Simulation summary

With r²SCAN, we obtain for slip by 1/2[110] on (001) in Pd in Fm-3m a Burgers vector magnitude of the slip of 2.765 Å.
Calculations on [0001](10$\bar{1}$0) slip in hexagonal BN in No. 186 (interplanar spacing 1.47 Å at the slip plane) with r²SCAN yield a Burgers vector magnitude of the slip of 4.208 Å.
Calculations on 1/2[1$\bar{1}$0](111) slip in cubic InP in No. 216 (shuffle-set slip, in-plane biaxial strain of +2% (positive = tensile)) with r²SCAN yield a Burgers vector magnitude of the slip of 4.260 Å.
With r²SCAN, we obtain for slip by 1/6[11-2] on (111) in BAs in F-43m (in the glide set, under 2% compressive biaxial strain in the plane) a Burgers vector magnitude of the slip of 1.914 Å.